First-principles data

Within PBE0-1/3+SOC, CsAuF₆ (R3̄m, No. 166) (+1% biaxial strain in the (0001) plane) is found to have a calculated smallest valence-to-conduction band gap at the same k-point of 6.492 eV, an E(ε) − E(0) of 0.301 meV/atom and a half-trace of the in-plane stress tensor (compression negative) of 0.236 GPa.

Within r2SCAN, Ti₂NbAl₃ (P6̄m2, No. 187) is found to have an electronic DOS in a window of about ±0.2 eV centered on the Fermi energy of 0.995 states/eV per atom, a Drude plasma energy ħω_p averaged over directions of 4.491 eV, a bare in-plane plasma frequency ωp,ab of 5.216 eV, a Drude plasma frequency for light polarized along c of 2.470 eV, a (ρλ)_avg over directions of 9.293 10⁻¹⁶ Ω m² and a resistivity–mean free path product in the basal plane of 7.230 10⁻¹⁶ Ω m².

Within PBEsol, Ac₂NSeI (C2/m, No. 12) is found to have a volume of 30 Å^3/atom.

BiNbO4 (Cmc21) was studied in SevenNet-0 (machine-learned potential), where its lowest optical phonon frequency at Γ (imaginary shown as negative) equals -84.06 cm⁻¹.

YCu₂GeAs (I4mm, No. 107) was studied in HSE06, where its formation energy per atom equals -0.6 eV/atom.

Within PBEsol, Hf₃SiO₈ (I4̄2m, No. 121) (on the lattice of Hf3GeO8) (remark: without LO-TO splitting) is found to have a maximum zone-center phonon frequency (no LO-TO splitting) of 811 cm⁻¹.

K₅CuO₄ (C2/m, No. 12) was studied in PBEsol, where its calculated Eg equals 1.0 eV.

Within PBEsol, HfCoV₂Ge₂ (I4mm, No. 107) is found to have an electronic DOS in a window of about ±0.4 eV centered on the Fermi energy of 0.906 states/eV per atom and a highest Gamma-point phonon wavenumber of the calculated cell of 317.2 cm⁻¹.

Within HSE06, TaNb3B4 (Cm) (remark: without LO-TO splitting) is found to have a maximum zone-center phonon frequency (no LO-TO splitting) of 646 cm⁻¹.

Within PET-OMAD-S (machine-learned potential), NiCu2Zn (P4/mmm) is found to have a K0 of 158 GPa.

ordered Mg₀.₅Zn₀.₅S₀.₅Se₀.₅ (P4̄m2, No. 115) was studied in HSE06+BSE, where its refractive index at 589 nm including excitonic effects equals 2.494.

antiperovskite Ti3InC (Pm-3m) was studied in HSE06, where its calculated Eg equals 0.0 eV.